DFT results

Calculations on P on O's site in beta-Ga2O3 in C2/m (threefold (two tetrahedral Ga neighbors) O site, charge -1, P relaxed off the site, no free-carrier scattering, 1e20 defects/cm³) with PBEsol (partly with r2SCAN force constants) + T-matrix and Boltzmann transport (remark: the same calculation in r2SCAN missed its lab check on dopants that give free carriers; the defect's scattering is probably a little low; the longest shear waves are probably too slow) yield a mean defect scattering rate of 1 THz phonons of 1.5 ns⁻¹.

With HSE06 (relaxed in HSE06), we obtain for N_O in a-InGaZnO4 (at an O site originally bonded to Ga at 1.88 Å, Zn at 2.06 Å, Ga at 2.15 Å, In at 2.18 Å) (remark: a learned potential made the glass; not checked against measurements, and a related check on crystals missed; the RPA puts such levels lower in energy; one site in one model; may include the glass's own relaxation; includes a lasting rearrangement of the glass) a (1+/1-) charge transition level below the CBM of 1.04 eV.

With HSE06 (partly with r2SCAN force constants) + T-matrix and Boltzmann transport, we obtain for the Pt_C defect in diamond (C) (q = +1, 1 unpaired spin, defect density 1e20 cm⁻³, without phonon-carrier scattering) (remark: the same calculation in r2SCAN missed its lab check on dopants that give free carriers; leaves out scattering by the defect's spin or reorientation; rough, as its electronic state depends on the k-points; the force constants are rough) a mean defect scattering rate of 4 THz phonons of 950 ns⁻¹, a mean defect scattering rate of 6 THz phonons of 65 ns⁻¹, a mean defect scattering rate of 8 THz phonons of 58 ns⁻¹, a mean defect scattering rate of 12 THz phonons of 150 ns⁻¹, a mean defect scattering rate of 16 THz phonons of 160 ns⁻¹ and a mean defect scattering rate of 24 THz phonons of 120 ns⁻¹.

Calculations on CHCHCCHCH* dissociation into CHCHC* and C2H2* on Mo(110) with harmonic transition-state theory on RPBE//rev-vdW-DF2 yield a log10(kf/s⁻¹) at 200 °C of 6.9, a log10(kf/s⁻¹) at 300 °C of 8.0, a log10(kf/s⁻¹) at 400 °C of 8.8 and a log10(k_rev/s⁻¹) at 300 °C, per site at unit coverages of 0.8.

Calculations on the reaction Ru(cymene)(chd)* → Ru(cyclo[CH2CHCHCHCHCH])(cymene)* + H* on Ru(0001) precovered with 5.0 H per nm² (1.59 nm² cell, chd: 1,3-cyclohexadiene, cymene: p-cymene) with harmonic transition-state theory on rev-vdW-DF2 (remark: this method missed its lab check on clean surfaces' barriers; the search may have missed a lower arrangement of the layer; may be too fast, as any rise to the separated fragments isn't counted) yield a log10(kf/s⁻¹) at 200 °C of 5.7, a log10(kf/s⁻¹) at 300 °C of 7.1 and a log10(kf/s⁻¹) at 400 °C of 8.1.

With PBEsol + Landauer transport, we obtain for the (10-13) twin boundary in WC-type WC (remark: the same calculation in r2SCAN missed its lab check on pure metals' clean boundaries) an area-specific resistance of 9.07 fΩ m², an average probability of electron reflection of 71.2 % and a conductance per area from the Landauer formula of 0.07847 ×10¹⁵ S/m².

With r2SCAN-D4//ωB97X-D3(BJ), we obtain for the gas-phase ion-pair formation e⁻ + Ir(hfac) → Ir⁺ + hfac⁻ + e⁻ (hfac: hexafluoroacetylacetonato) (remark: not checked against measurements; includes a large, rough spin-orbit shift; a ground state's spin is unsure) a thermodynamic threshold (T = 0 K) of 8.57 eV.

Calculations on an O atom (bonded to 1 In and 3 Zn; 2.84 Å from the defect) at an O vacancy (charge 0; the missing O was bonded to 1 In and 3 Zn; nearest metals Zn at 1.7 Å, In at 1.9 Å, Zn at 2.1 Å, Zn at 2.4 Å and Zn at 3.2 Å) in amorphous In-Zn oxide (In:Zn = 1:3) with DFT (r2SCAN) (remark: such values missed their lab check; a learned potential made the glass; it may ionize in a larger cell) yield a ¹⁷O NMR quadrupolar coupling parameter C_Q of 2.44 MHz and an electric field gradient asymmetry parameter of 0.15.

With r2SCAN+rVV10 with HSE06 band edges, we obtain for the Zn_i defect in monoclinic As2Se3 (remark: a lower state may be missing) a (2+/0) charge transition level above the VBM of 1.18 eV and a (2+/0) charge transition level below the CBM of 0.81 eV.

With r2SCAN ΔSCF on r2SCAN+rVV10 geometries, we obtain for a C atom (bonded to 2 C and N) of intact adsorbed aniline on hydroxylated monoclinic ZrO2(-111), with 4.5 bridging OH per nm² (coverage 0.75 per nm²) (remark: its lab check passed, but had no case like this; a bond of the surface opens) a binding energy Eb of the carbon 1s level with respect to the vacuum level of the surface without adsorbates (calibrated to one measured line) of 290.58 eV.

Calculations on substitutional O on the N site in the TaN(001)/m-HfO2(001)/TaN(001) metal–insulator–metal stack (electrode termination layer at interface 1, number of Ta neighbours = 5, sheet density 7.5×10¹³/cm²) with DFT (r2SCAN) (remark: one site in one model; not checked against measurements) yield an E^f at EF of the metal electrode, vs. O2 and N2 molecules of -1.40 eV.

Calculations on the Σ99 [1-10](771) symmetrical tilt boundary of an FCC Cu bicrystal with DFT (r2SCAN) (remark: this method missed its lab check) yield a σGB (grain boundary energy) of 0.696 J m-2 and a volume expansion per unit grain boundary area of 0.25 Å.

Calculations on the reaction BuPO3H2 → O2P(OH)Bu* + H* (by O-H scission; BuPO3H2 = butylphosphonic acid) on native copper oxide modeled as Cu2O(100) with 5.6 bridging OH nm⁻² (1.43 nm² periodic slab model) with HSE06-D3(BJ)//r2SCAN+rVV10 (remark: r2SCAN+rVV10 missed its lab check on barriers; a lower path may exist) yield an activation energy from the adsorbed state of 0.71 eV and a TS energy relative to separated reactants of -0.98 eV.

With PBEsol ΔSCF on r2SCAN+rVV10 geometries, we obtain for a surface O atom (bonded to 2 Si; 2.4 Å below the surface's top heavy atom; one of 7 alike) of α-quartz SiO2(0001) with 9.7 F per nm² (remark: its lab check passed, but had no case like this) a binding energy Eb of the oxygen 1s level with respect to the vacuum level on a scale anchored to one measured peak of 539.25 eV and an O 1s CLS relative to the substrate component of 0.32 eV.

Calculations on an O atom (of a hydroxyl; neighbours Ga at 1.85 Å (which has 4 O), In at 2.10 Å (5 O); H at 0.997 Å; 1.0 Å from the defect) at interstitial H (charge -1; as a hydroxyl; nearest metals Ga at 2.5 Å, In at 2.7 Å, In at 3.0 Å, In at 3.0 Å and In at 3.3 Å) in amorphous In-Ga-Zn-O (In:Ga:Zn = 3:1:1) with LAK ΔSCF on r2SCAN geometries (remark: a learned potential made the glass; it may ionize in a larger cell; metals trap two of the electrons, and in HSE06 such forms are almost never as stable as charge +1; includes a lasting rearrangement of the glass; without the cell's charged background, about 0.2 eV higher per unit of positive charge) yield a core-electron binding energy shift ΔCEBE of O 1s from the O mean in the defect-free film of 1.80 eV.

With r2SCAN+rVV10, we obtain for the band of the N-H stretch of weakly hydrogen-bonded NH bonded to Mo and Si (one mode per cell) at the reacting site after the step N-H* + MoO2Cl2 → N-MoO2Cl* + HCl on Si(100)-2×1 saturated with one NH2 and one H per dimer (NH2 groups aligned on one side of the row) (slab model with a cell area of 1.2 nm²) (remark: the product may have lower forms) a ⟨d⟩ of the stretching bonds of 1.034 Å, an axial component of the bond's Cartesian interatomic force constant of 34.8 eV/Å² and a H···N hydrogen-bond length of 2.22 Å.

With PBE0-D3(BJ), we obtain for gaseous PhEt (PhEt: ethylbenzene) a nearest-neighbour C–H distance of 1.080 Å, a maximum carbon–hydrogen bond distance of 1.09 Å, a shortest C-C bond length of 1.390 Å and a max. C-C bond length of 1.52 Å.

With DFT (PBEsol), we obtain for the band of the antisymmetric C-H stretch of CH3 bonded to Si (6 modes per cell) at the reacting site after the step N-H* + SiMe3Cl → N-SiMe3* + HCl on β-Si3N4(0001) surface terminated with 6.0 NH2 and 6.0 NH per nm² (slab model with a cell area of 1.5 nm²) (remark: not checked against measurements; the product may have lower forms) an absolute IR intensity A per cell (E-field perpendicular to the surface) of 25 km/mol.

Calculations on the Si_i defect in monoclinic As2Te3 with DD-RSH-CAM (remark: a lower state may be missing; the guest may have taken a host atom's site; a further charge may be stable; this method missed its lab check) yield a lowest stable defect charge state of 0.00 e.

With ωB97M-V//ωB97X-D3(BJ), we obtain for the gas-phase dissociative ionization e⁻ + AsH2(CF3) → AsH(CF3)⁺ (rearranged) + H + 2 e⁻ (remark: not checked against measurements) a thermodynamic threshold (T = 0 K) of 11.88 eV.

Calculations on an O atom (bonded to 1 In and 2 Ga at 1.86 to 2.15 Å) in amorphous indium-gallium oxide (1:1 In:Ga) (defect-free quenched configuration #3) with LAK on r2SCAN geometries (remark: such values missed their lab check; a learned potential made the glass) yield a ¹⁷O NMR quadrupolar coupling parameter C_Q of 4.59 MHz.

With binary-encounter-Bethe (BEB) theory on Hartree-Fock orbitals with an ωB97M-V threshold, we obtain for gaseous OsF4 (name: osmium tetrafluoride) (remark: not checked against measurements; Hartree-Fock's electronic state may differ from DFT's; a ground state's spin is unsure) an electron-impact TICS at 100 eV of 7.45 Å², an electron-impact TICS at 200 eV of 7.04 Å², an electron-impact TICS at 500 eV of 4.75 Å² and an electron-impact TICS at 1000 eV of 3.05 Å².

With optB88-vdW//rev-vdW-DF2, we obtain for Ni(CO) adsorbed on Al/Ni-terminated NiAl(110) (remark: the same calculation in rev-vdW-DF2 missed its lab check) an E_form using solid Ni and CH4, H2O and H2 gases as references of 1.84 eV.

With r2SCAN+rVV10, we obtain for 1,2,4-triazole adsorbed on a-HfO2 with a surface OH coverage of 6.7 per nm² (1.19 nm² periodic slab model) (remark: one patch of a glass that a learned potential made) a closest N···Hf contact, N of the molecule to Hf of the surface of 2.46 Å, a closest H···O contact, H of the molecule to O of the surface of 2.23 Å and a total Bader charge of the adsorbed molecule of 0.03 e.